Relaxed structures from a DFT study of the reaction P2(g) → P2* (adsorption of a growth species) on clean InSb(110)

They can include metastable forms and reference structures, such as a clean host or a free molecule. Learned potentials proposed many of the starting structures, and made any amorphous part.

A slab (H12In30P2Sb30), relaxed in r2SCAN+rVV10 with the first 24 atoms held:
74
Lattice="13.8336 0 0 0 13.0424 0 0 0 25" pbc="T T F"
H 0 1.01 6
H 4.611 1.01 6
H 9.222 1.01 6
H 2.306 3.898 6.024
H 6.917 3.898 6.024
H 11.528 3.898 6.024
H 0 7.532 6
H 4.611 7.532 6
H 9.222 7.532 6
H 2.306 10.419 6.024
H 6.917 10.419 6.024
H 11.528 10.419 6.024
In 0 0 7.429
In 4.611 0 7.429
In 9.222 0 7.429
Sb 2.306 4.891 7.429
Sb 6.917 4.891 7.429
Sb 11.528 4.891 7.429
In 0 6.521 7.429
In 4.611 6.521 7.429
In 9.222 6.521 7.429
Sb 2.306 11.412 7.429
Sb 6.917 11.412 7.429
Sb 11.528 11.412 7.429
In 6.911 3.13 9.635
In 2.305 3.161 9.687
In 11.532 3.153 9.683
Sb 4.599 8.071 9.75
Sb 9.232 8.072 9.745
In 2.297 9.7 9.696
In 6.914 9.69 9.694
In 11.538 9.695 9.687
Sb 0.005 1.519 9.77
Sb 4.604 1.512 9.778
Sb 9.224 1.518 9.766
Sb 0 8.054 9.76
Sb 6.92 4.835 11.888
Sb 11.544 4.749 12.035
Sb 2.29 4.767 12.033
In 4.582 6.421 12.014
In 9.263 6.411 11.999
In 13.828 6.426 12.047
Sb 11.532 11.273 12.043
In 0.008 12.908 12.046
In 9.222 12.9 12.036
Sb 6.917 11.248 12.066
Sb 2.308 11.253 12.072
In 4.611 12.893 12.058
In 6.88 3.185 14.151
Sb 0.002 1.526 14.332
Sb 9.19 1.551 14.292
Sb 4.615 8.03 14.348
Sb 9.222 8.075 14.29
Sb 13.824 8.099 14.333
Sb 4.617 1.509 14.365
In 2.32 3.16 14.386
In 11.522 3.156 14.407
In 2.324 9.731 14.504
In 6.904 9.725 14.494
In 11.516 9.758 14.467
In 0.007 5.924 16.081
In 4.425 5.861 16.112
In 9.46 5.953 16.073
In 0.022 12.438 16.165
In 9.145 12.542 16.201
Sb 6.968 4.672 16.611
In 4.692 12.586 16.576
Sb 11.49 11.14 16.95
Sb 2.22 4.429 16.957
Sb 11.601 4.458 16.956
Sb 6.971 10.977 17.004
Sb 2.323 11.069 16.99
P 4.894 2.022 17.307
P 6.872 2.338 17.705

A slab (H12In30P2Sb30), relaxed in r2SCAN+rVV10 with the first 24 atoms held:
74
Lattice="13.8336 0 0 0 13.0424 0 0 0 25" pbc="T T F"
H 0 1.01 6
H 4.611 1.01 6
H 9.222 1.01 6
H 2.306 3.898 6.024
H 6.917 3.898 6.024
H 11.528 3.898 6.024
H 0 7.532 6
H 4.611 7.532 6
H 9.222 7.532 6
H 2.306 10.419 6.024
H 6.917 10.419 6.024
H 11.528 10.419 6.024
In 0 0 7.429
In 4.611 0 7.429
In 9.222 0 7.429
Sb 2.306 4.891 7.429
Sb 6.917 4.891 7.429
Sb 11.528 4.891 7.429
In 0 6.521 7.429
In 4.611 6.521 7.429
In 9.222 6.521 7.429
Sb 2.306 11.412 7.429
Sb 6.917 11.412 7.429
Sb 11.528 11.412 7.429
In 2.305 3.169 9.688
In 6.91 3.159 9.683
In 11.533 3.159 9.684
Sb 9.222 8.061 9.74
In 2.305 9.69 9.691
In 6.913 9.687 9.686
In 11.531 9.687 9.686
Sb 0.005 1.531 9.759
Sb 4.605 1.531 9.759
Sb 9.222 1.535 9.759
Sb 0.002 8.052 9.763
Sb 4.608 8.052 9.763
Sb 2.305 4.75 12.044
Sb 6.909 4.746 12.034
Sb 11.534 4.746 12.034
In 0.001 6.394 12.031
In 4.609 6.394 12.031
In 9.221 6.367 11.966
Sb 2.305 11.288 12.041
Sb 6.914 11.293 12.029
Sb 11.529 11.294 12.029
In 0 12.934 12.038
In 4.61 12.935 12.039
In 9.221 12.936 12.037
Sb 9.22 8.042 14.204
Sb 4.631 1.556 14.332
Sb 9.221 1.56 14.329
Sb 13.811 1.555 14.332
Sb 4.614 8.062 14.317
Sb 13.827 8.061 14.318
In 2.304 3.178 14.435
In 2.304 9.703 14.416
In 6.937 9.69 14.387
In 11.504 9.689 14.384
In 6.93 3.234 14.461
In 11.513 3.232 14.459
In 4.614 5.93 16.13
In 13.829 5.927 16.13
In 0.011 12.425 16.098
In 4.597 12.425 16.098
In 9.219 12.431 16.098
In 9.222 6.185 16.296
Sb 2.306 4.544 16.931
Sb 11.495 4.598 16.949
Sb 2.304 11.04 16.931
Sb 6.922 11.035 16.904
Sb 11.518 11.035 16.901
Sb 6.948 4.6 16.951
P 8.269 8.065 18.277
P 10.212 8.068 18.256

A slab (H12In30P2Sb30), relaxed in r2SCAN+rVV10 with the first 24 atoms held:
74
Lattice="13.8336 0 0 0 13.0424 0 0 0 25" pbc="T T F"
H 0 1.01 6
H 4.611 1.01 6
H 9.222 1.01 6
H 2.306 3.898 6.024
H 6.917 3.898 6.024
H 11.528 3.898 6.024
H 0 7.532 6
H 4.611 7.532 6
H 9.222 7.532 6
H 2.306 10.419 6.024
H 6.917 10.419 6.024
H 11.528 10.419 6.024
In 0 0 7.429
In 4.611 0 7.429
In 9.222 0 7.429
Sb 2.306 4.891 7.429
Sb 6.917 4.891 7.429
Sb 11.528 4.891 7.429
In 0 6.521 7.429
In 4.611 6.521 7.429
In 9.222 6.521 7.429
Sb 2.306 11.412 7.429
Sb 6.917 11.412 7.429
Sb 11.528 11.412 7.429
In 2.293 3.165 9.689
In 6.921 3.163 9.683
In 11.531 3.174 9.69
In 2.306 9.678 9.681
In 6.921 9.669 9.659
In 11.53 9.687 9.69
Sb 4.607 1.543 9.752
Sb 9.231 1.539 9.753
Sb 13.825 1.529 9.762
Sb 4.611 8.046 9.757
Sb 9.229 8.042 9.775
Sb 13.832 8.047 9.765
Sb 2.285 4.743 12.047
Sb 6.916 4.747 12.033
In 4.594 6.363 12.004
In 13.823 6.398 12.04
Sb 2.297 11.289 12.022
Sb 6.93 11.319 11.96
Sb 11.546 11.279 12.047
In 4.599 12.929 12.014
In 9.252 12.93 12.019
Sb 11.527 4.743 12.053
In 9.226 6.39 12.055
In 0.008 12.95 12.056
Sb 4.583 8.04 14.249
In 6.885 9.633 14.224
Sb 4.604 1.578 14.293
Sb 9.214 1.552 14.309
Sb 13.829 8.053 14.333
Sb 0.045 1.579 14.35
Sb 9.21 8.031 14.362
In 2.302 9.698 14.384
In 11.513 9.684 14.417
In 6.915 3.236 14.455
In 11.541 3.188 14.457
In 2.34 3.294 14.516
In 9.314 12.443 16.082
In 13.792 12.443 16.098
In 4.372 12.48 16.056
In 0.064 5.929 16.168
In 9.226 5.891 16.193
In 4.708 6.302 16.443
Sb 6.834 11.165 16.622
Sb 2.217 10.985 16.941
Sb 6.914 4.518 16.952
Sb 11.577 4.546 16.953
Sb 2.427 4.67 17
Sb 11.53 11.008 16.953
P 5.982 7.572 18.384
P 7.187 9.15 18.375

A slab (H12In30P2Sb30), relaxed in r2SCAN+rVV10 with the first 24 atoms held:
74
Lattice="13.8336 0 0 0 13.0424 0 0 0 25" pbc="T T F"
H 0 1.01 6
H 4.611 1.01 6
H 9.222 1.01 6
H 2.306 3.898 6.024
H 6.917 3.898 6.024
H 11.528 3.898 6.024
H 0 7.532 6
H 4.611 7.532 6
H 9.222 7.532 6
H 2.306 10.419 6.024
H 6.917 10.419 6.024
H 11.528 10.419 6.024
In 0 0 7.429
In 4.611 0 7.429
In 9.222 0 7.429
Sb 2.306 4.891 7.429
Sb 6.917 4.891 7.429
Sb 11.528 4.891 7.429
In 0 6.521 7.429
In 4.611 6.521 7.429
In 9.222 6.521 7.429
Sb 2.306 11.412 7.429
Sb 6.917 11.412 7.429
Sb 11.528 11.412 7.429
Sb 9.204 1.537 9.75
In 2.305 3.146 9.666
In 6.902 3.159 9.675
In 11.523 3.151 9.686
In 2.303 9.705 9.704
In 6.928 9.688 9.682
In 11.545 9.689 9.68
Sb 0 1.521 9.773
Sb 4.606 1.513 9.77
Sb 0.01 8.054 9.75
Sb 4.616 8.07 9.756
Sb 9.235 8.057 9.76
Sb 6.928 4.749 12.021
Sb 11.512 4.738 12.041
Sb 2.321 4.805 11.968
In 4.642 6.407 12.012
In 9.223 6.402 12.028
In 13.801 6.376 11.995
Sb 6.915 11.26 12.042
Sb 11.526 11.347 11.983
In 4.589 12.875 12.026
In 9.205 12.937 12.019
Sb 2.291 11.227 12.102
In 0.039 12.956 12.085
Sb 13.672 8.056 14.228
Sb 4.69 1.504 14.31
Sb 9.316 1.537 14.314
In 2.509 3.29 14.34
Sb 9.183 8.057 14.322
In 11.462 9.777 14.333
Sb 0.125 1.644 14.36
In 6.995 3.149 14.374
Sb 4.558 7.961 14.359
In 6.841 9.658 14.411
In 11.605 3.241 14.472
In 2.215 9.579 14.496
In 9.162 5.894 16.094
In 4.599 12.386 16.095
In 9.217 12.413 16.082
In 0.015 12.465 16.071
In 4.939 6.115 16.462
In 13.249 6.513 16.579
Sb 7.013 4.347 16.942
Sb 1.819 4.438 16.896
P 1.873 7.049 16.9
Sb 2.279 11.042 16.94
Sb 6.915 11.026 16.908
Sb 11.547 11.057 16.873
Sb 11.388 4.505 17.039
P 3.187 6.035 18.322

A slab (H12In30P2Sb30), relaxed in r2SCAN+rVV10 with the first 24 atoms held:
74
Lattice="13.8336 0 0 0 13.0424 0 0 0 25" pbc="T T F"
H 0 1.01 6
H 4.611 1.01 6
H 9.222 1.01 6
H 2.306 3.898 6.024
H 6.917 3.898 6.024
H 11.528 3.898 6.024
H 0 7.532 6
H 4.611 7.532 6
H 9.222 7.532 6
H 2.306 10.419 6.024
H 6.917 10.419 6.024
H 11.528 10.419 6.024
In 0 0 7.429
In 4.611 0 7.429
In 9.222 0 7.429
Sb 2.306 4.891 7.429
Sb 6.917 4.891 7.429
Sb 11.528 4.891 7.429
In 0 6.521 7.429
In 4.611 6.521 7.429
In 9.222 6.521 7.429
Sb 2.306 11.412 7.429
Sb 6.917 11.412 7.429
Sb 11.528 11.412 7.429
Sb 0.001 1.562 9.738
In 2.317 3.169 9.683
In 6.92 3.18 9.694
In 11.516 3.168 9.682
In 2.294 9.669 9.672
In 6.93 9.68 9.685
In 11.516 9.669 9.676
Sb 4.619 1.535 9.759
Sb 9.216 1.533 9.761
Sb 9.216 8.025 9.787
Sb 13.825 8.042 9.76
Sb 4.616 8.053 9.756
Sb 2.308 4.755 12.039
Sb 11.527 4.761 12.03
In 0 6.399 12.037
In 4.62 6.386 12.016
Sb 2.265 11.285 11.997
Sb 6.922 11.276 12.036
Sb 11.559 11.311 11.987
In 4.591 12.877 11.991
In 9.233 12.912 12.023
In 0.002 12.976 12.009
Sb 6.92 4.731 12.074
In 9.224 6.396 12.095
Sb 4.605 8.155 14.231
Sb 4.508 1.435 14.312
Sb 9.268 1.506 14.33
Sb 13.786 1.561 14.324
In 6.854 2.946 14.33
Sb 9.302 8.124 14.323
Sb 13.832 8.064 14.321
In 2.273 3.184 14.424
In 2.272 9.748 14.389
In 6.977 9.722 14.434
In 11.568 9.784 14.376
In 11.506 3.27 14.452
In 4.416 6.035 16.003
In 13.814 5.925 16.132
In -0.001 12.449 16.109
In 4.598 12.358 16.134
In 9.239 12.405 16.128
Sb 6.979 4.918 16.349
In 9.415 6.412 16.543
Sb 2.289 4.533 16.946
Sb 2.271 11.017 16.935
Sb 11.553 11.037 16.933
Sb 11.524 4.562 16.962
Sb 6.93 11.033 16.957
P 7.205 5.12 18.925
P 8.571 6.6 19.008

A slab (H12In30P2Sb30), relaxed in r2SCAN+rVV10 with the first 24 atoms held:
74
Lattice="13.8336 0 0 0 13.0424 0 0 0 25" pbc="T T F"
H 0 1.01 6
H 4.611 1.01 6
H 9.222 1.01 6
H 2.306 3.898 6.024
H 6.917 3.898 6.024
H 11.528 3.898 6.024
H 0 7.532 6
H 4.611 7.532 6
H 9.222 7.532 6
H 2.306 10.419 6.024
H 6.917 10.419 6.024
H 11.528 10.419 6.024
In 0 0 7.429
In 4.611 0 7.429
In 9.222 0 7.429
Sb 2.306 4.891 7.429
Sb 6.917 4.891 7.429
Sb 11.528 4.891 7.429
In 0 6.521 7.429
In 4.611 6.521 7.429
In 9.222 6.521 7.429
Sb 2.306 11.412 7.429
Sb 6.917 11.412 7.429
Sb 11.528 11.412 7.429
Sb 13.831 1.562 9.738
In 2.317 3.168 9.682
In 6.913 3.18 9.693
In 11.516 3.169 9.683
In 2.317 9.669 9.675
In 6.902 9.681 9.686
In 11.538 9.668 9.672
Sb 4.617 1.533 9.76
Sb 9.214 1.535 9.759
Sb 0.007 8.042 9.76
Sb 4.616 8.024 9.787
Sb 9.217 8.053 9.757
Sb 2.306 4.76 12.03
Sb 11.525 4.755 12.04
In -0.001 6.399 12.037
In 9.212 6.386 12.017
Sb 2.274 11.31 11.987
Sb 6.911 11.277 12.036
Sb 11.568 11.285 11.997
In 4.599 12.912 12.022
In 9.242 12.876 11.991
In 13.831 12.975 12.009
Sb 6.912 4.732 12.073
In 4.608 6.396 12.097
Sb 9.226 8.155 14.232
Sb 9.324 1.436 14.312
Sb 4.564 1.507 14.329
Sb 0.046 1.561 14.324
In 6.977 2.946 14.329
Sb 0 8.063 14.321
Sb 4.53 8.123 14.326
In 11.559 3.184 14.424
In 6.854 9.723 14.434
In 11.56 9.748 14.389
In 2.264 9.783 14.376
In 2.326 3.271 14.453
In 9.417 6.035 16.004
In 0.019 5.924 16.132
In -0.001 12.45 16.108
In 4.59 12.406 16.127
In 9.236 12.359 16.135
Sb 6.855 4.916 16.351
In 4.419 6.41 16.546
Sb 11.544 4.532 16.946
Sb 2.278 11.037 16.932
Sb 11.562 11.016 16.935
Sb 2.308 4.561 16.964
Sb 6.902 11.037 16.955
P 6.635 5.11 18.926
P 5.267 6.587 19.012

A slab (H12In30P2Sb30), relaxed in r2SCAN+rVV10 with the first 24 atoms held:
74
Lattice="13.8336 0 0 0 13.0424 0 0 0 25" pbc="T T F"
H 0 1.01 6
H 4.611 1.01 6
H 9.222 1.01 6
H 2.306 3.898 6.024
H 6.917 3.898 6.024
H 11.528 3.898 6.024
H 0 7.532 6
H 4.611 7.532 6
H 9.222 7.532 6
H 2.306 10.419 6.024
H 6.917 10.419 6.024
H 11.528 10.419 6.024
In 0 0 7.429
In 4.611 0 7.429
In 9.222 0 7.429
Sb 2.306 4.891 7.429
Sb 6.917 4.891 7.429
Sb 11.528 4.891 7.429
In 0 6.521 7.429
In 4.611 6.521 7.429
In 9.222 6.521 7.429
Sb 2.306 11.412 7.429
Sb 6.917 11.412 7.429
Sb 11.528 11.412 7.429
In 6.922 3.129 9.662
In 2.313 3.158 9.688
In 11.559 3.154 9.678
Sb 9.2 8.116 9.712
In 2.3 9.723 9.713
In 6.877 9.698 9.675
In 11.546 9.689 9.694
Sb 0.023 1.503 9.771
Sb 4.608 1.505 9.794
Sb 9.247 1.531 9.753
Sb 0.016 8.052 9.769
Sb 4.584 8.053 9.751
Sb 11.493 4.887 11.923
In 4.611 6.313 11.947
Sb 6.947 4.744 11.984
In 9.182 6.472 11.954
Sb 6.903 11.306 12.006
In 0.032 12.878 12.044
In 9.221 12.927 12.023
Sb 2.288 4.711 12.07
In 0.033 6.446 12.081
Sb 2.327 11.193 12.15
Sb 11.53 11.282 12.054
In 4.568 12.92 12.107
Sb 13.611 1.796 14.099
Sb 4.806 7.908 14.242
Sb 9.15 1.556 14.304
In 11.325 3.405 14.305
Sb 9.313 8.045 14.29
In 7.011 9.673 14.316
Sb 4.612 1.514 14.425
In 6.859 3.228 14.39
Sb 0.093 8.118 14.383
In 2.272 3.157 14.497
In 11.59 9.741 14.458
In 2.568 9.547 14.592
Sb 1.769 12.269 15.856
In 4.645 5.86 16.135
In 9.204 5.933 16.12
In 13.822 5.933 16.119
In 9.03 12.419 16.06
In 12.946 12.988 16.083
In 4.842 12.601 16.49
Sb 6.952 4.489 16.949
Sb 11.508 4.531 16.906
Sb 6.921 10.823 16.885
Sb 2.292 4.557 16.968
Sb 11.269 11.046 17.009
P 2.228 10.104 17.183
P 2.907 11.977 18.066
